We ran r2SCAN on the Ni-C pair (Ni on Cu's site and interstitial C) in Cu in Fm-3m (108-site supercell) and found that its Ni–C distance in the lowest-energy configuration found is 1.78 angstrom.
We ran ωB97X-D3(BJ) on the product complex of the gas-phase protolysis Ni(CH2CHCH2)Cp + CH3CH2OH → Ni(CH2CHCH2)(CH3CH2O) + CpH (2S+1 = 1) and found that its length of the Ni–C bond that is cleaved in the reaction is 2.17 angstrom, its MBO of the Ni–C bond that breaks in the reaction is 0.79, its length of the H–O bond that is cleaved in the reaction is 4.54 angstrom, its MBO of the H–O bond that breaks in the reaction is 0.00, its Ni–O distance (bond formed in the reaction) is 1.82 angstrom and its MBO of the Ni–O bond that forms in the reaction is 0.72.